compound, symmetry, method, reflectance dip wavelength [nm], reflectivity at the dip [%]
Sc2RhAu6, #12, r2SCAN, 400, 47
Zr4CuC2N, #166, r2SCAN, 720, 42
TiNbTe4, #10, r²SCAN+rVV10, 620, 30
TiTaFe2, #225, r2SCAN, 520, 52
SrAu4Cd2, #139, r2SCAN, 720, 63
Pb8Te, #139, r2SCAN, 530, 67
La2Ir, #136, r2SCAN, 510, 32
CaSn, #63, r2SCAN, 410, 44